DFT results

Y2FeCrO6 [P21/c] by r2SCAN => energy relative to the most stable decomposition products 3 meV atom⁻¹